| Compound | Space group | Method | Remark | Total energy with respect to the CsCl structure type [meV/atom] |
|---|---|---|---|---|
| NiAl | R-3m | SevenNet-0 (machine-learned potential) | - | 226.9 |
| L10 FeNi | - | WC | doubtful: it includes the strain energy of another functional's geometry | -166.1 |
| MnCo | P4/mmm | SevenNet-0 (machine-learned potential) | not the ground state | -23.87 |
| EuHg | No. 166 | HSE06 | doubtful: it includes the strain energy of another functional's geometry | 172.2 |
| VRu | No. 74 | RPA@r²SCAN | - | 51.10 |
| VNi | No. 38 | MEAM (force field) | - | 50.35 |
| YRu | R-3m | RPA@r²SCAN | - | 299.1 |
| PdIn | No. 12 | MS2 | doubtful: it includes the strain energy of another functional's geometry | 25.45 |